Formula & Symmetry & Functional & Result \\
\hline
LaAsS₃ & Pna2₁ & r2SCANh & static dielectric constant 18 \\
PtBa₈Te₅ & R3̄m & r2SCAN+rVV10 & bulk modulus 22 GPa \\
Sn₃La₄GeO₁₄ & R3̄m & DFT (r2SCAN) & volume 14 Å³/atom \\
Rb4Pt3S5 & P63/mcm & DFT (r2SCAN) & magnetic moment 0.0 μB/atom \\